Within optB88-vdW//rev-vdW-DF2, CH2CH2I* + O* -> CH2ICH* + OH* on W (110) (remark: not checked against measurements) is found to have an energy of reaction with all species adsorbed separately of 1.02 eV.
Within RPBE//rev-vdW-DF2, Al(CH3)2Cl2(ads) → Al(CH3)2Cl(ads) + Cl(ads) on RuAl(110) with mixed Al/Ru termination (remark: this method puts whole depositions too far uphill; a bond is so stretched that an adsorbate may be little more than its pieces) is found to have an energy of reaction with all species adsorbed separately of -0.41 eV.
Within r²SCAN+rVV10//rev-vdW-DF2, the reaction Al(dmap)I* → AlI* + dmap* on Al/Cu-terminated η2-CuAl(001) (axes b < c < a) (dmap: 1-dimethylamino-2-propoxide) (remark: this method puts whole depositions too far uphill) is found to have an energy of reaction with all species adsorbed separately of 0.68 eV.
Within PBE0-D3(BJ) on r²SCAN+rVV10 geometries, the reaction Si-O + HCl → Si-Cl + H-O of one molecule with one Si-O bond in amorphous Al2SiO5 (at one 1.61 Å bond picked as typical, with the attacked Si bonded to 4 O, and the leaving O to 2 Si at an angle of 144° to the bond) (remark: the same calculation in r2SCAN+rVV10 missed its lab check on reaction energies; a learned potential made the glass; other bonds change too; the search is unsure in glasses with a metal; includes a lasting rearrangement of the glass) is found to have a ΔE_rxn (vs. free molecule + empty glass, negative = favourable) of 1.99 eV.
the step MoF6* + SiI3* → MoF5* + SiFI3* on the Si-terminated (10-11) facet of hexagonal MoSi2 was studied in rev-vdW-DF2 (remark: this method puts whole depositions too far uphill; the surface itself rearranges; an adsorbate has partly split), where its energy of reaction with all species adsorbed separately equals 0.06 eV.
AlHF2* dissociation to AlF2* + H* at the (111) surface of platinum was studied in optB88-vdW//rev-vdW-DF2 (remark: this method puts whole depositions too far uphill), where its energy of reaction with all species adsorbed separately equals -1.56 eV.
The reaction O-SiH2(NHtBu)* + HCOOH → O-SiH2(O2CH)* + tBuNH2 (co-reactant's ligand exchange; following O-H* + SiH2(NHtBu)2 → O-SiH2(NHtBu)* + tBuNH2; the grafted Si is bonded to one O of the surface) on (101) surface of α-cristobalite SiO2 with 4.9 Q³ silanols per nm² (simulation cell of area 1.63 nm²) was studied in HSE06-D3(BJ)//r²SCAN+rVV10 (remark: not checked against measurements; the by-product is still bonded), where its energy change on going from infinitely separated reactants to surface-bound products, before any desorb equals -0.42 eV and its desorption energy of the gas-phase product equals 0.45 eV.
Within optB88-vdW//rev-vdW-DF2, the reaction Rh(Me-amd)(CO)* → Rh(Me-amd)* + CO* on Si-terminated MnP-type RhSi(011) (axes b < a < c) precovered with 15.2 Si per nm² (1.58 nm² cell, Me-amd: N,N'-dimethylacetamidinate) (remark: this method puts whole depositions too far uphill; the surface itself rearranges; an adsorbed state may be short-lived) is found to have an energy of reaction with all species adsorbed separately of 0.52 eV.
Within rev-vdW-DF2//r²SCAN+rVV10, the etch step (*C)3CH + I(g) → (*C)3C• + HI(g) (I• taking H) on diamond(111) with H on all top C atoms, one apiece (cell area 0.88 nm²) (remark: not checked against measurements; without the halogen atom's spin-orbit coupling) is found to have a reaction energy at infinite separation of both reactants and products of 1.00 eV.
Within rev-vdW-DF2, the elementary step CCHC* → CHC* + C* over Ir(211) in the presence of 5.5 preadsorbed O* per nm² (A = 1.09 nm²) (remark: not checked against measurements) is found to have an energy of reaction with all species adsorbed separately of -0.51 eV.
CH3C(CH2)NCH* dissociation to CH2C(CH2)NCH* and H* on NiSi(010) with mixed Ni/Si termination (indexed with b < a < c) was studied in optB88-vdW//rev-vdW-DF2 (remark: not checked against measurements), where its energy of reaction with all species adsorbed separately equals 0.10 eV.
Within HSE06-D3(BJ)//r²SCAN+rVV10, the etch step (*N)SiF3 + HF(g) → *NH + SiF4(g) (HF breaking the last Si-N back bond, with a neighbouring group of the surface as the proton's relay; once the site has reacted with 2 HF) on amorphous Si3N4 with 4.3 NH2 and 4.3 NH per nm² (at the Si that starts bonded to F at 1.57, F at 1.58, F at 1.59 and N at 1.68 Å, whose 1.68 Å bond breaks, 1.16 nm² cell) (remark: not checked against measurements; its edge-sharing tetrahedra may be unusually reactive; one patch of a glass that a learned potential made; one site of one small amorphous model; the reference surface relaxed to a lower form; the surface is metastable, as it has a lower form) is found to have an energy of reaction for infinitely separated reactants and products of -0.59 eV, a final-state energy relative to the separated reactants (products still adsorbed) of -1.00 eV and a desorption energy of the gas-phase product of 0.40 eV.
the reaction Hf(CpH)(NH2)* → Hf(CpH)* + NH2* on Hf/N-terminated HfN(100) was studied in RPBE//rev-vdW-DF2 (remark: this method puts whole depositions too far uphill), where its energy of reaction with all species adsorbed separately equals 1.03 eV.
Within ωB97M-V//r²SCAN+rVV10, the etch step F2(g) → F (on 1 S) + F (on 1 Zn) (F2 breaking its F-F bond) on sphalerite-type ZnS(110), clean surface (cell area 1.22 nm²) (remark: not checked against measurements) is found to have an energy change from the separated reactants to the product of -3.34 eV.
The reaction Si-O + HBr → Si-Br + H-O of one molecule with one Si-O bond in fluorine-doped silicate glass (SiOF) with 7 at% F (Si36F8O68 supercell) (one reaction site chosen for its low-lying saddle point, scissile bond 1.62 Å, target Si with a first shell of 1 F and 3 O, leaving O shared by 2 Si at an angle of 133°) was studied in rev-vdW-DF2 on r²SCAN+rVV10 geometries (remark: the same calculation in r2SCAN+rVV10 missed its lab check on reaction energies; the glass is a bond-switching model), where its ΔE_rxn (vs. free molecule + empty glass, negative = favourable) equals 0.20 eV.
the reaction CH2C(CH2)NH2* → CH2C(CH2)NH* + H* on Al-terminated NiAl(100) was studied in optB88-vdW//rev-vdW-DF2 (remark: not checked against measurements), where its energy of reaction with all species adsorbed separately equals -1.13 eV.
the reaction ScCp2Cl* + Si* → ScCp2* + SiCl* on Sc/Si-terminated ScSi(010) (axes c < a < b) was studied in optB88-vdW//rev-vdW-DF2 (remark: this method puts whole depositions too far uphill; a bond is so stretched that an adsorbate may be little more than its pieces), where its energy of reaction with all species adsorbed separately equals 1.12 eV.
Within r²SCAN on r²SCAN+rVV10 geometries, the reaction In-O + H2 → In-H + H-O of one molecule with one In-O bond in vitreous InGaZnO4 (one representative 2.18 Å In–O bond, attacked In bonded to 5 O, leaving O bonded to 1 Ga, 1 Zn and 1 In at 114° and 126° to the bond) (remark: the same calculation in r2SCAN+rVV10 missed its lab check on reaction energies; a learned potential made the glass; other bonds change too; the search is unsure in glasses with a metal; reducing the cations instead may be far more favourable) is found to have a ΔE_rxn (vs. free molecule + empty glass, negative = favourable) of 1.29 eV.
Within r²SCAN+rVV10//rev-vdW-DF2, the reaction CuCl* + H* → Cu* + HCl* on Al-terminated θ-CuAl2(001) precovered with 19.2 H per nm² (A = 1.46 nm²) (remark: this method puts whole depositions too far uphill) is found to have an energy of reaction with all species adsorbed separately of 1.41 eV.
The etch step COF2(g) → COF (on 1 Ni and 1 O) + F (on 2 Ni), with the surface's Ni-O parted (COF2 breaking its C-F bond) on adsorbate-free NiO(100) (cell area 1.38 nm²) was studied in rev-vdW-DF2//r²SCAN+rVV10 (remark: not checked against measurements; no Hubbard U), where its energy change from the separated reactants to the product equals -0.68 eV.
Within r²SCAN+rVV10//rev-vdW-DF2, CH2NH(ads) → CH2N(ads) + H(ads) on Ti5Si3(0001) with mixed Si/Ti termination (remark: not checked against measurements; run without spin, with rev-vdW-DF2's change with spin added; the program warned about an electronic state) is found to have an energy of reaction with all species adsorbed separately of -1.67 eV.
the Si2H6* → 2 SiH3* step on TiSi2(111) (C54 phase, Si-terminated) at a precoverage of 1.7 C6H6 per nm² (A = 1.82 nm²) was studied in optB88-vdW//rev-vdW-DF2 (remark: not checked against measurements; an adsorbed state may be short-lived; it may split as it lands), where its energy of reaction with all species adsorbed separately equals -0.29 eV.
Within rev-vdW-DF2 on r²SCAN+rVV10 geometries, the reaction Zn-O + H2O → Zn-OH + H-O of one molecule with one Zn-O bond in vitreous ZnSnO3 (attack on Zn in one ZnO4 unit, breaking a representative 2.06 Å bond to O with 3 Zn and 1 Sn neighbors at 86°, 109° and 118° to that bond) (remark: the same calculation in r2SCAN+rVV10 missed its lab check on reaction energies; a learned potential made the glass; other bonds change too; the search is unsure in glasses with a metal) is found to have a ΔE_rxn (vs. free molecule + empty glass, negative = favourable) of 0.86 eV.
the reaction Hf(CH3)2Cp2* → Hf(CH3)2(Cp)* + (Cp)* on Si-terminated HfSi(210) (axes b < c < a) was studied in r²SCAN+rVV10//rev-vdW-DF2 (remark: this method puts whole depositions too far uphill), where its energy of reaction with all species adsorbed separately equals -1.16 eV.